Computed values

Q: What does PBEsol on HSE06 geometries give for Cu on the Zn site adjacent to Na on the Zn site in wurtzite zinc oxide in P6<sub>3</sub>mc, hexagonal (charge -1, spin 1/2, about Cs symmetry, nucleus: Cu with 4 O at 1.86 to 2.00 Å, part of the defect and with the most spin) (remark: transition-metal guests' couplings missed their lab check; much of the isotropic part may be the PAW potential's error; the orbital term is left out, and may be large)?
A: The A<sub>iso</sub>(⁶³Cu) is -131 MHz.

Task: estimate the PBEsol on HSE06 geometries result for Y on the Hf site adjacent to the Cu interstitial in monoclinic hafnium oxide (charge -1, spin 1/2, about C1 symmetry, nucleus: Cu with 3 O at 1.94 to 2.19 Å and 4 Hf at 2.57 to 2.75 Å, part of the defect and with the most spin) (remark: transition-metal guests' couplings missed their lab check; this charge is never the stable one).
Answer: A<sub>iso</sub>(⁶³Cu) 1955 MHz and ⁶³Cu anisotropic hyperfine constant b (A∥ = a + 2b) 34.0 MHz